First-principles data

[HSE06] RuB2 (space group Pmmn), (100) surface, 5.7 Å film: density of states within about 0.2 eV of the Fermi level = 0.218 states/eV per atom
[PBEsol] Nb3In (space group P4/mmm): density of states within about 0.2 eV of the Fermi level = 0.631 states/eV per atom
[v2-sregTM] monoclinic Nb₂VC₂ (space group C2/m), (001) face, 5.5 Å film: density of states within about 0.2 eV of the Fermi level = 0.746 states/eV per atom
[HSEsol] Pd2Se3 (space group Pbcn), (010) surface, 9.8 Å film: density of states within about 0.2 eV of the Fermi level = 0.418 states/eV per atom
[WC] cubic IrGe₂ (space group Fm-3m): density of states within about 0.2 eV of the Fermi level = 0.406 states/eV per atom, mean Fermi velocity = 7.252 10⁵ m/s
[r2SCAN+SOC] AuBi (space group Fddd), (010) surface, 9.1 Å film (remark: doubtful): density of states within about 0.2 eV of the Fermi level = 0.515 states/eV per atom
[HSE06] rhombohedral Mg₅In (space group R32), (10-10) face, 9.5 Å film: density of states within about 0.2 eV of the Fermi level = 0.386 states/eV per atom
[PBEsol] MgPdF₄, (010)-cut slab, about 13 Å thick ({110} on the underlying tetragonal axes), with Cl for the outermost F: density of states within about 0.2 eV of the Fermi level = 0.757 states/eV per atom
[r2SCAN] orthorhombic LaYGe₃ (space group Cmcm), (001) face, 4.0 Å film: density of states within about 0.2 eV of the Fermi level = 0.681 states/eV per atom
[HSE06] rhombohedral Pt₂Sn₅ (space group R-3m), (10-11) face, 11.7 Å film: density of states within about 0.2 eV of the Fermi level = 0.344 states/eV per atom
[PBEsol] tetragonal Rh₃Pd (space group I4/mmm), (100) face, 7.6 Å film: density of states within about 0.2 eV of the Fermi level = 1.808 states/eV per atom
[HSE06] monoclinic Rb₂NbBr₂I₄ (space group C2/m) (remark: doubtful: a missing or small moment may come from starting with too little spin, or none): density of states within about 0.2 eV of the Fermi level = 0.461 states/eV per atom
[r2SCAN] orthorhombic HfV₂P (space group Cmcm): density of states within about 0.2 eV of the Fermi level = 0.451 states/eV per atom
[HSE06] tetragonal V₈Sn (space group I4/mmm), (101) face, 8.6 Å film: density of states within about 0.2 eV of the Fermi level = 0.625 states/eV per atom
[PBEsol] Fe2Co2PtNi (space group P-3m1), (10-10) surface, 3.5 Å film: density of states within about 0.2 eV of the Fermi level = 0.876 states/eV per atom, spin polarisation near the Fermi level = -55.96 %, largest spin moment on one atom = 2.940 μB
[TM] tetragonal Sr₂Pd₂Ag (space group P4/mbm), (100) face, 18.5 Å film: density of states within about 0.2 eV of the Fermi level = 0.460 states/eV per atom
[MGGAC] tetragonal BaAu₂SnSb (space group I-4m2), (100) face, 9.4 Å film: density of states within about 0.2 eV of the Fermi level = 0.422 states/eV per atom
[PBEsol] Sc₂HfGa, (110)-cut slab, about 9 Å thick (on the ordered crystal's own axes), with Al for the outermost Ga: density of states within about 0.2 eV of the Fermi level = 1.333 states/eV per atom
[MVS] tetragonal SrRhGa (space group P4/nmm), (101) face, 11.2 Å film: density of states within about 0.2 eV of the Fermi level = 0.720 states/eV per atom
[HSE06] Ir2CuO6 (space group P42/mnm), (100) surface, 8.9 Å film: density of states within about 0.2 eV of the Fermi level = 0.329 states/eV per atom
[PBEsol] hexagonal VS (space group P-6m2): density of states within about 0.2 eV of the Fermi level = 0.717 states/eV per atom, mean Fermi velocity = 3.632 10⁵ m/s
[HISS] tetragonal ZrTaSi (space group P4/nmm), (100) face, 5.7 Å film: density of states within about 0.2 eV of the Fermi level = 0.732 states/eV per atom
[r2SCAN+SOC] RuRh4 (space group R-3m): density of states within about 0.2 eV of the Fermi level = 1.151 states/eV per atom
[r2SCAN] monoclinic La₃Ru₂Cu₄ (space group C2/m), (001) face, 8.0 Å film: density of states within about 0.2 eV of the Fermi level = 0.412 states/eV per atom